* Sc2MnRh3 (Cmmm): optB88-vdW magnetic moment 0.7 μB per atom
* rhombohedral MoTi3C4 (R-3m, rhombohedral): r2SCAN bulk modulus 286 GPa